According to DFT-r2SCAN, Mg at the Σ13 (31-40)[0001] STGB in hcp Ru (one impurity atom per 0.83 nm²) (remark: this method missed its lab check) has a lowest segregation energy, referenced to a substitutional site in bulk Ru (negative values favour segregation) of -1.30 eV.